Relaxed structures from a DFT study of Mg on Al's site next to N on O's site in Al2O3 (C2/m)

They can include metastable forms and reference structures, such as a clean host or a free molecule. Learned potentials proposed many of the starting structures, and made any amorphous part.

A periodic cell (Al75MgNO113, charge -1, net moment 1 μB), relaxed in DD-r2SCAN (33.2% exact exchange):
190
Lattice="1.3586 11.5454 -5.41 -10.3475 5.7727 -5.41 3.1359 7.2159 10.82" pbc="T T T"
Al -8.324 17.291 -9.214
O -7.934 11.538 -7.526
O -7.92 14.428 -7.524
O -7.919 17.306 -7.519
Al -5.148 12.98 -7.02
Al -5.144 15.874 -7.011
O -4.227 14.422 -6.753
O -4.232 11.529 -6.732
Al -8.251 10.102 -6.388
Al -8.239 12.988 -6.397
Al -2.395 14.432 -6.4
Al -8.24 15.87 -6.392
O -6.431 10.098 -5.777
O -0.584 11.512 -5.772
O -6.42 12.996 -5.776
O -6.422 15.876 -5.767
O -6.429 18.759 -5.758
O -8.377 8.626 -5.067
O -8.374 11.578 -5.065
O -2.581 12.946 -5.064
O -2.664 15.876 -5.131
O -2.563 10.083 -5.049
O -8.398 14.445 -5.045
Al -6.593 5.768 -4.426
Al -6.587 8.659 -4.433
Al -0.74 10.093 -4.424
Al -6.58 11.552 -4.43
Al -0.746 12.99 -4.42
Al -6.584 14.435 -4.423
Al -6.584 17.323 -4.416
Al -6.592 20.208 -4.417
O -4.772 8.663 -4.111
O 1.092 10.081 -4.094
O -4.769 11.546 -4.094
O 1.102 12.955 -4.083
O -4.771 14.425 -4.087
O -4.771 17.329 -4.084
Al -3.849 7.216 -3.819
Al -3.84 10.103 -3.811
Al -3.825 12.989 -3.806
Al -3.838 15.877 -3.827
O -6.906 4.325 -3.3
O -6.912 7.218 -3.304
O -1.051 8.649 -3.291
O -6.913 10.106 -3.305
O -1.052 11.511 -3.297
O -6.913 12.992 -3.295
O -6.904 15.879 -3.291
O -6.913 18.767 -3.286
O -6.909 21.652 -3.287
O -1.158 14.289 -3.235
O -3.43 4.33 -2.136
O -3.475 7.234 -2.133
O -9.258 8.634 -2.085
O -3.458 10.105 -2.116
O -3.477 12.978 -2.104
O -3.461 15.875 -2.12
O -3.473 18.774 -2.105
Al -0.67 2.876 -1.573
Al -0.67 5.786 -1.575
Al -6.52 7.223 -1.604
Al -0.656 8.66 -1.593
Al -6.529 10.109 -1.606
Al -0.653 11.547 -1.607
Al -6.52 12.994 -1.598
Al -0.659 14.413 -1.607
Al -6.514 15.879 -1.595
Al -0.659 17.338 -1.609
Al -6.51 18.766 -1.594
Al -6.514 21.653 -1.594
O 0.278 15.876 -1.362
O 0.255 4.331 -1.254
O -5.592 5.784 -1.341
O 0.289 7.223 -1.316
O -5.6 8.672 -1.321
O 0.283 10.102 -1.313
O -5.599 11.547 -1.31
O 0.289 12.978 -1.289
O -5.59 14.435 -1.306
O -5.587 17.321 -1.304
O -5.586 20.212 -1.304
Al -3.757 5.774 -0.99
Al -3.767 8.658 -0.989
Al -3.768 11.544 -0.985
Al 2.105 12.978 -0.972
Al -3.758 14.431 -0.996
Al -3.755 17.318 -0.998
Al -3.759 20.207 -0.987
O -1.973 2.769 -0.411
O -1.974 5.892 -0.413
O -1.942 8.694 -0.368
O -7.795 10.108 -0.352
O -1.939 11.556 -0.369
O -1.939 14.433 -0.358
O -1.94 17.316 -0.361
O -7.789 13.002 -0.345
O -3.941 7.26 0.344
O -3.923 10.122 0.358
O 1.949 11.547 0.371
O -3.917 12.992 0.366
O 1.94 14.438 0.372
O -3.917 15.874 0.359
O -3.915 18.759 0.365
O -3.911 21.642 0.361
Mg -2.161 4.331 1.01
Al -2.103 7.216 0.986
Al -2.097 10.112 0.974
Al -7.955 11.549 0.995
Al -2.099 12.993 0.979
Al -2.101 15.873 0.976
Al -2.102 18.754 0.978
N -0.191 4.331 1.336
O -0.255 7.252 1.326
O -6.131 8.663 1.322
O -0.266 10.125 1.314
O -6.13 11.548 1.321
O -0.272 12.997 1.322
O -6.123 14.431 1.32
O -0.273 15.875 1.302
O -6.124 17.315 1.321
O -0.281 18.755 1.307
O -6.121 20.198 1.316
Al 0.723 2.831 1.619
Al 0.724 5.831 1.619
Al -5.185 7.22 1.602
Al 0.666 8.687 1.605
Al -5.197 10.104 1.599
Al 0.665 11.56 1.604
Al -5.195 12.988 1.601
Al 0.659 14.438 1.603
Al -5.192 15.874 1.599
Al 0.654 17.319 1.602
Al -5.193 18.755 1.602
Al -5.187 21.635 1.604
O -2.411 8.696 2.106
O -2.411 11.555 2.11
O -2.414 14.433 2.112
O -2.417 17.31 2.11
O -2.415 20.196 2.105
O -2.516 5.918 2.173
O 1.089 5.803 3.326
O 1.069 8.676 3.302
O -4.804 10.105 3.294
O 1.063 11.551 3.298
O -4.793 12.986 3.293
O 1.053 14.433 3.298
O -4.8 15.88 3.292
O 1.045 17.31 3.295
O 1.023 20.185 3.279
Al -2.014 8.657 3.796
Al -2.015 11.541 3.803
Al -2.012 14.422 3.803
Al -2.022 17.307 3.802
O -1.07 7.229 4.116
O -1.08 10.103 4.093
O -6.937 11.547 4.099
O -1.08 12.981 4.09
O -6.925 14.427 4.095
O -1.087 15.866 4.089
Al 0.744 4.332 4.415
Al 0.745 7.231 4.438
Al 0.744 10.11 4.429
Al -5.112 11.545 4.422
Al 0.744 12.99 4.427
Al -5.106 14.43 4.419
Al 0.737 15.875 4.428
Al 0.733 18.761 4.424
O -3.297 8.656 5.037
O -3.296 11.538 5.04
O -3.287 14.416 5.039
O 2.557 10.109 5.058
O 2.557 12.991 5.054
O 2.553 15.867 5.052
O 0.579 5.775 5.783
O 0.583 8.667 5.781
O 0.584 11.546 5.774
O -5.267 12.974 5.772
O 0.578 14.424 5.774
Al 2.399 8.664 6.412
Al -3.456 10.098 6.392
Al 2.398 11.545 6.411
Al 2.397 14.426 6.407
O -1.635 10.102 6.709
O -1.636 12.985 6.709
Al -0.714 8.655 7.003
Al -0.704 11.544 7.004
O 2.082 7.218 7.536
O 2.099 10.105 7.538
O 2.099 12.985 7.536
Al 2.476 7.22 9.232

A periodic cell (Al75MgNO113, charge +1, net moment 1 μB), relaxed in r2SCAN:
190
Lattice="1.3651 11.64 -5.4524 -10.4439 5.82 -5.4524 3.1743 7.275 10.9047" pbc="T T T"
Al -8.41 14.549 -9.288
Al -8.44 17.462 -9.293
O -8.017 11.634 -7.574
O -8 14.546 -7.583
O -8.013 17.457 -7.592
Al -5.228 13.086 -7.091
Al -5.199 15.998 -7.062
O -4.283 11.636 -6.775
O -4.274 14.525 -6.794
Al -2.416 14.54 -6.493
Al -8.323 16.002 -6.456
Al -8.349 10.19 -6.426
Al -8.334 13.093 -6.448
O -0.587 11.589 -5.857
O -6.498 10.191 -5.795
O -6.49 13.089 -5.809
O -6.498 16.007 -5.817
O -6.486 18.916 -5.808
O -2.587 13.031 -5.221
O -8.482 8.717 -5.075
O -2.593 10.169 -5.101
O -8.49 11.644 -5.082
O -8.491 14.553 -5.09
O -2.66 15.956 -5.125
Al -0.774 12.976 -4.565
Al -0.752 10.128 -4.479
Al -6.67 11.647 -4.451
Al -6.684 14.564 -4.46
Al -6.658 5.823 -4.444
Al -6.651 8.737 -4.446
Al -6.654 17.467 -4.449
Al -6.653 20.37 -4.45
O -4.808 8.754 -4.122
O 1.087 10.176 -4.135
O -4.792 11.673 -4.065
Al -3.897 13.146 -4.091
O 1.027 13.109 -4.077
O -4.85 14.581 -4.131
O -4.822 17.483 -4.115
Al -3.887 7.28 -3.855
Al -3.852 10.196 -3.821
Al -3.885 16.035 -3.84
O -1.073 11.567 -3.352
O -6.969 4.366 -3.319
O -6.96 7.284 -3.311
O -1.083 8.708 -3.318
O -6.961 10.202 -3.311
O -6.977 13.103 -3.319
O -6.973 16.01 -3.314
O -6.986 18.921 -3.315
O -6.958 21.832 -3.324
N -1.613 14.039 -2.954
O -2.886 13.586 -2.597
O -3.502 7.279 -2.152
O -3.455 4.355 -2.148
O -3.482 10.203 -2.096
O -3.475 16.077 -2.116
O -3.484 18.955 -2.122
Al -0.676 2.896 -1.594
Al -0.67 5.834 -1.621
Al -6.558 7.28 -1.605
Al -0.669 8.723 -1.611
Al -6.551 10.199 -1.614
Al -0.657 11.621 -1.644
Al -6.558 13.106 -1.622
Al -6.545 16.006 -1.616
Al -0.682 17.477 -1.615
Al -6.573 18.92 -1.609
Al -6.573 21.824 -1.611
O -5.564 11.671 -1.358
O -5.551 14.536 -1.383
Al -0.637 14.524 -1.387
O 0.262 15.996 -1.36
O 0.244 4.365 -1.294
O -5.631 5.818 -1.33
O 0.284 7.28 -1.33
O -5.625 8.745 -1.313
O 0.275 10.177 -1.328
O 0.298 13.066 -1.298
O -5.628 17.468 -1.315
O -5.635 20.375 -1.318
Al -3.791 5.811 -1.008
Al -3.787 8.68 -0.997
Al 2.148 13.081 -0.99
Al -3.788 17.527 -0.99
Al -3.794 20.391 -0.981
Al -3.775 14.706 -0.92
Al -3.826 11.475 -0.809
O -1.974 2.797 -0.353
O -1.982 5.934 -0.433
O -1.964 8.761 -0.362
O -7.84 10.202 -0.369
O -1.988 11.685 -0.419
O -7.838 13.099 -0.377
O -1.989 14.578 -0.27
O -1.96 17.465 -0.342
O -3.952 13.092 0.252
O -3.966 7.295 0.355
O -3.952 10.156 0.43
O 1.965 11.642 0.364
O 1.958 14.562 0.365
O -3.959 16.032 0.399
O -3.951 18.924 0.373
O -3.948 21.832 0.368
Mg -2.097 4.44 0.907
Al -2.127 7.267 1.005
Al -2.091 10.154 1.029
Al -8.013 11.64 0.986
Al -2.109 13.104 1.022
Al -2.115 18.92 0.996
Al -2.124 16.029 1.058
O -0.276 7.267 1.323
O -6.188 8.729 1.334
O -0.268 10.194 1.313
O -6.154 11.643 1.295
O -0.271 13.107 1.316
O -6.157 14.555 1.294
O -0.276 15.99 1.316
O -6.183 17.471 1.332
O -0.28 18.908 1.319
O -6.18 20.374 1.328
O -0.224 4.335 1.402
Al 0.685 2.894 1.634
Al 0.662 5.809 1.625
Al -5.232 7.284 1.621
Al 0.657 8.723 1.606
Al 0.675 11.645 1.609
Al -5.23 13.103 1.594
Al 0.686 14.551 1.632
Al -5.261 16.022 1.642
Al 0.662 17.454 1.59
Al -5.243 18.923 1.623
Al -5.27 10.174 1.658
O -2.42 8.737 2.142
O -2.435 11.645 2.114
O -2.445 20.37 2.116
O -2.506 5.913 2.176
O -2.472 14.541 2.158
O -2.44 17.471 2.153
O 1.093 2.89 3.341
O 1.082 5.827 3.329
O 1.069 8.732 3.309
O -4.833 10.197 3.338
O 1.069 11.64 3.314
O -4.837 13.1 3.305
O 1.072 14.544 3.33
O -4.85 16.014 3.34
O 1.056 17.432 3.298
O 1.077 20.353 3.264
Al -2.024 8.722 3.848
Al -2.036 11.635 3.838
Al -2.037 14.537 3.859
Al -2.042 17.452 3.86
O -1.081 7.273 4.149
O -1.09 10.185 4.116
O -6.987 11.633 4.119
O -1.09 13.085 4.118
O -6.991 14.541 4.141
O -1.102 15.995 4.123
Al 0.772 4.368 4.442
Al 0.757 7.279 4.447
Al 0.758 10.183 4.443
Al 0.745 18.891 4.381
Al -5.155 11.65 4.463
Al 0.752 13.085 4.459
Al -5.152 14.552 4.465
Al 0.737 15.992 4.46
O -3.321 8.734 5.089
O 2.605 10.17 5.078
O -3.329 11.651 5.084
O 2.581 13.09 5.089
O -3.324 14.548 5.1
O 2.577 15.993 5.086
O 0.599 5.815 5.81
O 0.605 8.728 5.801
O 0.6 11.626 5.81
O -5.328 13.106 5.823
O 0.584 14.541 5.811
Al 2.43 8.734 6.442
Al -3.481 10.191 6.446
Al 2.421 14.531 6.449
Al 2.426 11.636 6.453
O -1.642 10.188 6.76
O -1.64 13.093 6.766
Al -0.705 8.728 7.024
Al -0.698 11.639 7.051
O 2.133 7.273 7.567
O 2.131 10.176 7.589
O 2.107 13.087 7.578
Al 2.53 7.267 9.27

A periodic cell (Al75MgNO113), relaxed in r2SCAN:
190
Lattice="1.3651 11.64 -5.4524 -10.4439 5.82 -5.4524 3.1743 7.275 10.9047" pbc="T T T"
Al -8.412 17.439 -9.296
O -8.093 11.599 -7.566
O -8.006 14.547 -7.584
O -8.007 17.461 -7.589
Al -5.194 13.085 -7.077
Al -5.212 16.005 -7.069
O -4.258 11.631 -6.784
O -4.282 14.545 -6.806
Al -2.451 14.551 -6.451
Al -8.216 10.183 -6.389
Al -8.312 13.106 -6.445
Al -8.325 16.011 -6.446
O -6.447 10.177 -5.827
O -0.596 11.607 -5.822
O -6.479 13.1 -5.831
O -6.499 16.012 -5.814
O -6.515 18.939 -5.834
O -2.714 16.011 -5.164
O -8.407 8.69 -5.107
O -2.579 10.161 -5.09
O -8.406 11.678 -5.103
O -2.614 13.054 -5.093
O -8.479 14.558 -5.083
Al -6.654 5.809 -4.462
Al -6.617 8.716 -4.452
Al -0.747 10.171 -4.457
Al -6.654 14.56 -4.454
Al -6.669 17.469 -4.453
Al -6.668 20.38 -4.468
Al -6.616 11.659 -4.445
Al -0.774 13.086 -4.448
O -4.8 8.731 -4.143
O 1.096 10.168 -4.131
O -4.803 11.639 -4.123
O 1.099 13.066 -4.145
O -4.83 14.544 -4.12
O -4.843 17.48 -4.121
Al -3.906 16.015 -3.856
Al -3.882 7.268 -3.844
Al -3.862 10.185 -3.839
Al -3.872 13.101 -3.833
O -6.981 4.358 -3.328
O -6.966 7.274 -3.331
O -1.056 8.712 -3.309
O -6.959 10.187 -3.337
O -1.064 11.606 -3.321
O -6.97 13.102 -3.317
O -1.106 14.433 -3.271
O -6.98 16.011 -3.314
O -6.992 18.929 -3.322
O -6.988 21.834 -3.33
O -3.471 4.367 -2.146
O -3.513 7.29 -2.143
O -3.482 10.19 -2.131
O -3.496 13.095 -2.123
O -3.495 16.01 -2.141
O -3.505 18.924 -2.128
Al -6.578 7.287 -1.62
Al -0.665 8.746 -1.597
Al -6.576 10.196 -1.624
Al -0.664 11.644 -1.615
Al -6.568 13.104 -1.61
Al -0.67 14.535 -1.61
Al -6.579 16.009 -1.606
Al -0.67 17.489 -1.609
Al -6.578 18.919 -1.613
Al -6.575 21.823 -1.621
Al -0.724 2.842 -1.539
Al -0.726 5.89 -1.537
O 0.265 16.012 -1.382
O -5.658 5.831 -1.347
O 0.284 7.289 -1.299
O -5.647 8.744 -1.332
O 0.283 10.192 -1.32
O -5.64 11.646 -1.323
O 0.281 13.087 -1.3
O -5.64 14.559 -1.313
O -5.646 17.465 -1.314
O -5.641 20.372 -1.323
Al -3.823 5.824 -0.996
Al -3.803 8.734 -0.995
Al -3.796 11.643 -0.994
Al 2.106 13.102 -1.012
Al -3.793 14.554 -1.003
Al -3.797 17.462 -1.006
Al -3.797 20.372 -1.001
O 0.157 4.366 -0.783
O -2.035 2.781 -0.407
O -2.039 5.957 -0.406
O -1.966 8.765 -0.367
O -7.88 10.196 -0.389
O -1.958 11.653 -0.367
O -7.874 13.091 -0.375
O -1.96 14.557 -0.356
O -1.964 17.46 -0.359
O 1.947 14.564 0.342
O -3.99 7.325 0.363
O -3.958 10.207 0.363
O 1.959 11.647 0.368
O -3.951 13.101 0.368
O -3.955 16.006 0.367
O -3.955 18.909 0.37
O -3.949 21.819 0.359
N -0.13 4.368 0.811
Mg -2.21 4.37 1.003
Al -2.143 7.293 1.004
Al -2.118 10.202 0.991
Al -8.028 11.645 0.985
Al -2.118 13.102 0.995
Al -2.119 16.003 0.989
Al -2.124 18.905 0.989
O -0.267 7.312 1.311
O -6.202 8.743 1.324
O -0.27 10.21 1.328
O -6.191 11.642 1.32
O -0.274 13.107 1.338
O -6.181 14.544 1.329
O -0.271 16.006 1.311
O -6.182 17.455 1.339
O -0.287 18.905 1.319
O -6.17 20.364 1.332
Al 0.71 2.861 1.541
Al 0.709 5.876 1.542
Al -5.259 7.288 1.615
Al 0.666 8.759 1.616
Al -5.249 10.188 1.605
Al 0.671 11.656 1.622
Al -5.243 13.089 1.606
Al 0.672 14.556 1.613
Al -5.248 16 1.607
Al 0.666 17.461 1.605
Al -5.244 18.906 1.612
Al -5.232 21.817 1.612
O -2.431 8.77 2.131
O -2.432 11.654 2.133
O -2.439 14.557 2.137
O -2.44 17.45 2.137
O -2.45 20.354 2.127
O -2.47 5.946 2.183
O 1.021 2.935 3.265
O 1.023 5.806 3.267
O 1.073 8.739 3.326
O -4.846 10.185 3.313
O 1.083 11.64 3.333
O -4.84 13.094 3.313
O 1.081 14.545 3.324
O -4.922 16.041 3.335
O 1.067 17.452 3.313
O 1.035 20.356 3.303
Al -2.031 8.738 3.834
Al -2.026 11.638 3.837
Al -2.006 14.535 3.834
Al -1.985 17.444 3.828
O -1.084 10.189 4.134
O -6.993 11.631 4.123
O -1.073 13.083 4.129
O -6.987 14.534 4.148
O -1.066 15.985 4.123
O -1.081 7.297 4.154
Al 0.735 4.37 4.43
Al 0.746 7.278 4.443
Al -5.152 11.634 4.448
Al 0.752 10.187 4.47
Al 0.761 13.092 4.468
Al -5.137 14.535 4.453
Al 0.768 16.001 4.459
Al 0.753 18.916 4.454
O -3.329 8.726 5.08
O 2.585 10.184 5.115
O -3.324 11.634 5.078
O 2.589 13.09 5.114
O -3.302 14.535 5.065
O 2.588 15.992 5.092
O 0.584 5.827 5.796
O 0.602 8.748 5.841
O 0.604 11.637 5.842
O -5.306 13.087 5.812
O 0.608 14.525 5.838
Al -3.488 10.176 6.444
Al 2.425 8.735 6.466
Al 2.431 11.637 6.464
Al 2.438 14.54 6.468
O -1.653 10.18 6.765
O -1.645 13.089 6.762
Al -0.721 8.723 7.056
Al -0.714 11.633 7.064
O 2.108 7.28 7.588
O 2.174 10.219 7.649
O 2.177 13.057 7.649
Al 2.508 7.259 9.299

A periodic cell (Al75MgNO113, charge -1, net moment 1 μB), relaxed in r2SCAN:
190
Lattice="1.3651 11.64 -5.4524 -10.4439 5.82 -5.4524 3.1743 7.275 10.9047" pbc="T T T"
Al -8.407 14.537 -9.288
Al -8.408 17.434 -9.286
O -8.013 11.631 -7.585
O -7.998 14.546 -7.584
O -7.997 17.448 -7.578
Al -5.198 13.087 -7.074
Al -5.195 16.004 -7.066
O -4.276 11.624 -6.783
O -4.27 14.54 -6.804
Al -2.423 14.551 -6.451
Al -8.33 10.184 -6.437
Al -8.318 13.094 -6.448
Al -8.319 16 -6.444
O -6.494 10.18 -5.822
O -0.596 11.606 -5.818
O -6.483 13.102 -5.822
O -6.485 16.006 -5.813
O -6.492 18.913 -5.805
O -2.69 16.007 -5.17
O -8.455 8.696 -5.105
O -2.59 10.165 -5.088
O -8.452 11.674 -5.103
O -2.608 13.053 -5.103
O -8.476 14.564 -5.084
Al -6.655 5.815 -4.459
Al -6.649 8.729 -4.465
Al -0.75 10.175 -4.457
Al -6.643 11.647 -4.462
Al -0.756 13.096 -4.452
Al -6.646 14.554 -4.455
Al -6.655 20.374 -4.45
Al -6.646 17.465 -4.449
O -4.819 8.733 -4.144
O 1.097 10.164 -4.127
O -4.816 11.641 -4.126
O 1.107 13.061 -4.116
O -4.818 14.543 -4.12
O -4.818 17.471 -4.117
Al -3.877 16.007 -3.858
Al -3.888 7.275 -3.849
Al -3.879 10.185 -3.841
Al -3.866 13.096 -3.837
O -6.969 4.36 -3.325
O -6.974 7.277 -3.329
O -1.062 8.72 -3.315
O -6.976 10.188 -3.33
O -1.063 11.605 -3.322
O -6.975 13.099 -3.319
O -1.169 14.407 -3.26
O -6.967 16.009 -3.315
O -6.976 18.921 -3.311
O -6.973 21.83 -3.312
O -3.462 4.365 -2.153
O -3.509 7.293 -2.15
O -3.491 10.188 -2.134
O -3.51 13.085 -2.121
O -3.494 16.005 -2.138
O -3.506 18.928 -2.123
Al -0.677 2.899 -1.583
Al -0.677 5.835 -1.585
Al -6.577 7.282 -1.617
Al -0.661 8.731 -1.605
Al -6.586 10.192 -1.619
Al -0.658 11.641 -1.619
Al -6.577 13.1 -1.61
Al -0.665 14.531 -1.62
Al -6.571 16.009 -1.607
Al -0.665 17.481 -1.622
Al -6.567 18.92 -1.606
Al -6.571 21.831 -1.606
O 0.279 16.006 -1.374
O 0.254 4.367 -1.258
O -5.642 5.831 -1.35
O 0.291 7.282 -1.325
O -5.65 8.742 -1.33
O 0.284 10.185 -1.322
O -5.649 11.642 -1.319
O 0.291 13.085 -1.299
O -5.64 14.553 -1.316
O -5.637 17.463 -1.314
O -5.637 20.378 -1.314
Al -3.791 5.82 -0.999
Al -3.801 8.729 -0.998
Al -3.802 11.638 -0.995
Al 2.122 13.085 -0.983
Al -3.792 14.55 -1.006
Al -3.789 17.46 -1.008
Al -3.793 20.373 -0.997
O -1.992 2.792 -0.414
O -1.993 5.941 -0.416
O -1.96 8.765 -0.372
O -7.864 10.191 -0.356
O -1.956 11.65 -0.372
O -1.956 14.552 -0.361
O -1.958 17.458 -0.364
O -7.859 13.108 -0.349
O -3.975 7.32 0.347
O -3.957 10.205 0.361
O 1.967 11.642 0.374
O -3.951 13.098 0.369
O 1.958 14.557 0.374
O -3.95 16.004 0.362
O -3.949 18.912 0.368
O -3.945 21.819 0.364
Mg -2.175 4.366 1.018
Al -2.121 7.276 0.996
Al -2.114 10.195 0.984
Al -8.024 11.644 1.004
Al -2.116 13.099 0.989
Al -2.118 16.003 0.986
Al -2.119 18.907 0.988
N -0.194 4.366 1.339
O -0.257 7.311 1.335
O -6.184 8.735 1.332
O -0.267 10.207 1.323
O -6.183 11.643 1.33
O -0.273 13.103 1.331
O -6.176 14.55 1.33
O -0.274 16.005 1.31
O -6.177 17.457 1.332
O -0.283 18.908 1.317
O -6.174 20.363 1.327
Al 0.724 2.859 1.628
Al 0.725 5.874 1.629
Al -5.232 7.28 1.614
Al 0.672 8.757 1.617
Al -5.243 10.187 1.61
Al 0.671 11.654 1.616
Al -5.24 13.095 1.613
Al 0.666 14.556 1.614
Al -5.238 16.004 1.612
Al 0.66 17.46 1.613
Al -5.238 18.909 1.615
O -2.429 8.767 2.124
O -2.429 11.65 2.127
O -2.432 14.551 2.13
O -2.435 17.452 2.127
O -2.433 20.361 2.123
O -2.534 5.966 2.19
O 1.1 2.885 3.348
O 1.1 5.85 3.349
O 1.081 8.747 3.327
O -4.844 10.188 3.319
O 1.075 11.646 3.323
O -4.833 13.093 3.318
O 1.065 14.552 3.323
O -4.841 16.011 3.318
O 1.057 17.452 3.32
O 1.034 20.351 3.304
Al -2.026 8.729 3.826
Al -2.027 11.636 3.833
Al -2.024 14.54 3.833
Al -2.034 17.449 3.833
O -1.075 7.288 4.149
O -1.085 10.186 4.125
O -6.993 11.642 4.131
O -1.084 13.088 4.123
O -6.981 14.545 4.129
O -1.092 15.996 4.121
Al 0.756 4.368 4.446
Al 0.755 7.29 4.47
Al 0.755 10.192 4.462
Al -5.152 11.64 4.455
Al 0.755 13.097 4.46
Al -5.147 14.548 4.453
Al 0.748 16.005 4.461
Al 0.744 18.915 4.458
O -3.322 8.727 5.076
O 2.584 10.191 5.097
O -3.32 11.632 5.079
O 2.584 13.097 5.094
O -3.311 14.534 5.078
O 2.58 15.997 5.091
O 0.591 5.823 5.828
O 0.595 8.739 5.828
O 0.595 11.641 5.82
O -5.306 13.08 5.818
O 0.59 14.542 5.82
Al -3.48 10.18 6.444
Al 2.426 8.735 6.464
Al 2.426 11.639 6.464
Al 2.425 14.544 6.46
O -1.643 10.184 6.761
O -1.643 13.091 6.762
Al -0.714 8.726 7.057
Al -0.704 11.638 7.059
O 2.109 7.278 7.596
O 2.126 10.189 7.599
O 2.126 13.091 7.597
Al 2.509 7.278 9.305
